Simulation summary

[PBEsol on r²SCAN geometries] SiC [F-43m, No. 216], Pb_Si at the (110) APB, after sliding sideways from the ideal structure, charge 0 (remark: not checked against measurements; the reference site may not be converged): segregation energy (on the site near the fault that is lowest in r2SCAN, but not in this method, negative if bound) = -0.312 eV
[r2SCAN] amorphous phase of In-Ga-Zn-O with 4:1:1 cation stoichiometry, O atom (bonded to 3 In; 2.79 Å from the defect) at an O vacancy (charge +2; the missing O was bonded to 4 In; nearest metals In at 2.0 Å, In at 2.6 Å, In at 2.6 Å, In at 2.7 Å and In at 3.6 Å) (remark: not checked against measurements; a learned potential made the glass; includes a lasting rearrangement of the glass; without the cell's charged background, about 0.2 eV higher per unit of positive charge; with the core hole its sign may differ): initial-state O 1s binding-energy shift (relative to its element's mean in the defect-free film) = -0.28 eV, initial-state O 1s binding-energy shift (relative to the same atom without the defect) = 0.13 eV
[HISS] W_Ga near the a-HfO2/a-InGaZnO4 interface, 2.8 Å into the amorphous InGaZnO4 from interface 1 (remark: one site in one model; shallow levels aren't counted; a lower state of another sort isn't counted): stable charge with the Fermi level at the VBM of amorphous InGaZnO4 = 3 e, stable charge with the Fermi level at the CBM of amorphous InGaZnO4 = 1 e
[rev-vdW-DF2 on r²SCAN+rVV10 geometries] glassy GeO2, reaction Ge-O + HBr → Ge-Br + H-O of one molecule with one Ge-O bond, at one 1.74 Å bond picked for a low transition state, with the attacked Ge bonded to 4 O, and the leaving O to 2 Ge at an angle of 131° to the bond (remark: not checked against measurements; a learned potential made the glass): energy of the molecule beside the bond before it reacts (relative to the free gas and the empty glass) = -0.18 eV
[HISS] wurtzite AlN, Re_{Al} center, net spin 2 μB at charge +2 and 1 μB at charge +1 (remark: such values missed their lab check): vertical emission energy if radiative (electron capture at charge +2) = 3.11 eV, vertical photoionization energy (electron release from charge +1) = 4.71 eV, vertical emission energy if radiative (hole capture at charge +1) = 1.91 eV, vertical photoionization energy (hole release from charge +2) = 3.51 eV
[r²SCAN with a full core hole] amorphous In-Ga-Zn oxide (In:Ga:Zn = 2:1:1), O atom (neighbours Ga at 1.83 Å (which has 4 O), Zn at 1.90 Å (4 O), In at 2.11 Å (6 O)), defect-free, quenched sample 7, 1 eV broadening, energy scale calibrated to ZnO's measured peak (remark: not checked against measurements; a learned potential made the glass): peak cross-section of the O K-edge absorption (1st of 3 peaks) = 0.82 Mb, peak cross-section of the O K-edge absorption (2nd of 3 peaks) = 0.88 Mb, peak cross-section of the O K-edge absorption (3rd of 3 peaks) = 0.93 Mb
[LDA] α-In2Se3-type monolayer AlInS3 (S-Al-S-In-S, bottom to top), the polar form is the one with its fourfold metal below, in a form with sixfold metals and the middle anion off-centre, on the polar form's lattice (remark: not checked against measurements): energy relative to the polar form = 65.92 meV per 5-atom cell
[DD-r²SCAN] zinc-blende GaP [F-43m], vacancy of P, net spin 1 μB at charge 0 and 0 μB at charge -1 (remark: one charge is never the lowest (negative U); one vibration describes it poorly; such barriers missed their lab check, and real ones can be far lower): classical capture barrier from the configuration-coordinate curves (electron capture at charge 0) = 0.46 eV, Marcus capture barrier (electron capture at charge 0) = 0.12 eV, Marcus capture barrier (hole capture at charge -1) = 0.07 eV
[RPBE//rev-vdW-DF2] Rh(cod)(Cp)* → Rh(cyclo-CCH2CH2CHCHCH2CH2CH)(Cp)* + H* step on Rh(100), cod: 1,5-cyclooctadiene (remark: only an estimate, as no saddle converged): activation barrier from the adsorbed reactant = 0.94 eV, energy of the transition state relative to the gas-phase reactant = 0.67 eV
[rev-vdW-DF2] CHF3 on an otherwise clean Cu(100) surface, coverage 0.99 per nm², intact (remark: the same calculation in r2SCAN+rVV10 missed its lab check): adsorption energy (negative if bound) = -0.16 eV
[r²SCAN+rVV10 on rev-vdW-DF2 geometries] bare Ti(0001), ordered monolayer of the amine C8H19N (R-NH2 → RNH2*, R = octyl), 3.85 molecules per nm², 2 per cell (remark: not checked against measurements; r2SCAN+rVV10's magnetism here may be an artefact; without spin, though the layer may be magnetic): reaction energy per molecule (from the uncoated surface and the gas, negative if favourable) = -1.88 eV
[r²SCAN on HSE06 geometries] C-type Y2O3, F_{O}–Ge_{Y} center, charge -1, spin 1/2, on the Y site with 6 O at a mean 2.28 Å, about C1 symmetry, nucleus: O with 3 Y at 2.13 to 2.22 Å, 3.39 Å from the atom with the most spin: quadrupole coupling eQVzz/h of ¹⁷O = 1.40 MHz, net spin on the atom (in its Voronoi cell) = 0.024 electrons
[r²SCAN+rVV10] α-cristobalite SiO2(101) with 4.9 single silanols per nm², band of the rock of CH3 bonded to Si (the highest in wavenumber of 3 such; 3 modes per cell) at the reacting site before the step O-SiMe3* + [AlMe2(OiPr)]2 → O-Al2Me3(OiPr)2* + SiMe4 (earlier: SiMe3(NMe2) binds at O-H and loses NMe2 as HNMe2), 1.6 nm² cell (remark: such values missed their lab check in r2SCAN+rVV10): harmonic wavenumber of the band's lowest mode = 852 cm-1, harmonic wavenumber of the band's highest mode = 875 cm-1, harmonic wavenumber (as seen by a field normal to the surface) = 874 cm-1, harmonic wavenumber (as seen by a field parallel to the surface) = 855 cm-1
[r2SCAN] Ni atom inserted into amorphous Y2O3, charge +2, Fermi level at mid-gap, mean over cells' lowest sites (remark: not checked against measurements; a learned potential made the glass; the glass settled further in some cells): solution energy (against bulk Ni) = 1.31 eV, solution energy (against a free Ni atom) = -3.28 eV
[DD-r²SCAN] wurtzite ZnO [P63mc], In on Zn's site next to a vacancy of Zn, net spin 1 μB at charge 0 and 0 μB at charge -1: transition level above valence band (0/-1) = 1.32 eV, transition level below conduction band (0/-1) = 2.03 eV
[LC-ωPBE-D3(BJ)/SMD//B3LYP-D4] oxidation of the Si–Si bond in the silicon cluster model SiF3-SiH2SiH3 by HO2⁻ in aqueous solution, 3 further explicit waters, etchant at 1 mol/L, multistep oxidation (remark: this method missed its lab check; no saddle was found, so a constrained structure stands in for it): Gibbs energy of the first transition state relative to the separated reactants (Si-O forms and H transfer, 25 °C) = 19.6 kJ/mol
[rev-vdW-DF2] the reaction SiH2I2* → SiH2I* + I* on Si-terminated IrSi(011) (axes b < a < c) precovered with 7.6 Si per nm², 1.57 nm² cell (remark: this method missed its lab check on clean surfaces' barriers; DFT didn't follow the whole path): activation barrier from the adsorbed reactant = 0.09 eV, energy of the transition state relative to the gas-phase reactant = -0.52 eV
[r²SCAN+rVV10//rev-vdW-DF2] reaction SiH2Cl2* → SiHCl2* + H* on Si-terminated PtSi(011) (axes b < a < c) precovered with 6.3 Cl per nm², 1.58 nm² cell (remark: the same calculation in rev-vdW-DF2 missed its lab check on clean surfaces' barriers; the surface itself rearranges; it binds differently on the clean surface): energy of the transition state less that on the clean surface, both relative to the gas = 0.76 eV
[r²SCAN+rVV10] ZrCl4 adsorbed on a bare anatase TiO2(001) slab, coverage 0.78 per nm², intact (remark: the real surface's reconstruction is left out; the surface is metastable, as it has a lower form; a bond of the surface opens): net Bader charge on the adsorbate = 0.02 e, vacuum level shift on adsorption = 1.26 eV
[PBEsol] supported Zn_4 cluster on bare RuAl(110), lowest flat-lying form: shortest Zn-Zn distance within the cluster = 2.58 Å, shortest distance to a surface Ru atom = 2.44 Å, net Bader charge on the cluster = 0.19 e, net Hirshfeld spin moment on the cluster = 0.0 μB, adhesion energy against the free cluster frozen in this shape (positive if bound) = 7.56 eV
[PBE0-D3(BJ) on r²SCAN+rVV10 geometries] a-SiCN:H with 21 at.% H (modeled as Si46N32C26H28), reaction Si-H + H2 → Si-H + H2 of one molecule with one Si-H bond, mean over 3 typical bonds (remark: barely checked against measurements; the glass is a bond-switching model; this glass's gap and easiest reactions may be those of defects; probably about 0.2 eV too low, to judge by coupled cluster on molecules): transition-state energy (relative to the free gas and the empty glass) = 2.49 eV, activation barrier (from the molecule's lowest state beside the bond) = 2.51 eV
[r²SCAN+rVV10] glassy In2O3, reaction In-O + NH3 → In-NH2 + H-O of one molecule with one In-O bond, at one 2.24 Å bond picked as typical, with the attacked In bonded to 6 O, and the leaving O to 4 In at angles of 99°, 100° and 103° to the bond (remark: a learned potential made the glass; other bonds change too; includes a lasting rearrangement of the glass): zero-point correction to the energy of the molecule beside the bond before it reacts (relative to the free gas and the empty glass) = 0.13 eV
[HISS] zincblende GaAs, Se_{As}–V_{As} center, net spin 0 μB at charge 0 and 1 μB at charge -1 (remark: one charge is never the lowest (negative U); the same atoms are lower as another defect; it has rearranged away from the named sites; such values missed their lab check): relaxation energy (charge 0, from the geometry of charge -1) = 0.61 eV, relaxation energy (charge -1, from the geometry of charge 0) = 0.94 eV
[HSE06] wurtzite GaN [P63mc], Ca on Ga's site next to a vacancy of N, in its lowest form at each charge (remark: not checked against measurements): relaxation volume (charge 0) = 6.9 Å³, slope of the formation energy with tensile biaxial strain in the (001) plane (charge 0) = -168 meV/%, slope of the formation energy with tensile strain under uniaxial stress along [100] (charge 0, minimum over orientations) = -73 meV/%, slope of the formation energy with tensile strain under uniaxial stress along [100] (charge 0, maximum over orientations) = -26 meV/%
[BEEF-vdW on rev-vdW-DF2 geometries] Si(110), with one H on each top Si atom, ordered monolayer of the alkyne C14H26 (Si-H* + R-C≡CH → Si-CH=CHR*, R = dodecyl), 3.19 molecules per nm², 2 per cell (remark: this kind of calculation missed its lab check; such changes were mostly too negative): change in work function on coating (the step in the vacuum level, with no band bending) = -0.75 eV
[ωB97M-V//r²SCAN+rVV10] (010) surface of YF3, ligand transfer F* + BCl3 → Cl* + BFCl2, which hands Cl to a top Y atom (originally bonded to 8 F), 1.66 nm² cell (remark: not checked against measurements): energy of the most strongly bound state found (relative to the separated reactants) = -1.63 eV, reaction energy (from the most strongly bound state found to the separated products) = 1.10 eV
[RPBE] Ag [Fm-3m], In migration by the vacancy mechanism, path: the lowest for long-range travel, on Ag's site, paired with a vacancy of Ag: migration barrier = 0.55 eV
[LDA] Ti-doped polar orthorhombic ZrO2 (Pca2₁) with Ti on 12.5% of cation sites, (111) film at -2% biaxial strain, one quasi-random Zr28Ti4O64 cell, uniform polarization reversal with the polar and spacer layers swapping roles (remark: the same calculation in r2SCAN+rVV10 missed its lab check; real films switch at far lower fields): intrinsic coercive field from the path's steepest slope (forward) = 9.7 MV/cm, intrinsic coercive field from the path's steepest slope (backward) = 7.5 MV/cm
[r²SCAN+rVV10//rev-vdW-DF2] the reaction Al(C2H5)3Cl* → Al(C2H5)3* + Cl* on Al-terminated NiAl(100) (remark: this method puts whole depositions too far uphill): reaction energy (each species adsorbed separately) = -0.16 eV
[HSE06 on r²SCAN+rVV10 geometries] Sc-doped tetragonal (P42/nmc) HfO2 with Sc on 6.25% of cation sites and compensating vacancies on 1.56% of O sites, clamped to the polar phase's (111) plane at +1% biaxial strain, in its own lowest orientation, one quasi-random Hf30Sc2O63 cell (remark: the same calculation in r2SCAN+rVV10 missed its lab check; the tetragonal cell is distorted, and is tetragonal only on average): energy relative to the polar Pca21 film = 42.6 meV per formula unit
[rev-vdW-DF2] transfer of one chlorine atom from SiHCl3* to the surface, leaving SiHCl2*, on CoSi(100) (Co/Si-terminated, 3.4 preadsorbed CO/nm²), 1.17 nm² cell (remark: this method missed its lab check on clean surfaces' barriers; an adsorbed state may be short-lived; only an estimate, as no saddle converged): activation barrier from the adsorbed reactant = 0.31 eV
[PBEsol on r²SCAN+rVV10 geometries] freestanding Hf0.5Zr0.5O2 membrane with (001) faces and 4 cation layers, derived from the antipolar orthorhombic Pbca polymorph, indexed on a 10.0 × 5.2 × 5.1 Å cell, Hf and Zr in alternate planes, bare (remark: not checked against measurements; it may have no barrier to the lower form; only metastable): surface energy (mean of both faces) = 1.75 J/m², energy relative to the bulk monoclinic (P21/c) phase = 758.5 meV per cation, magnitude of the difference between its faces' vacuum levels = 0.00 eV